Calculated properties

Mg2Ni3B (space group R-3m) / HSE06 / density of states within about 0.4 eV of the Fermi level 0.306 states/eV per atom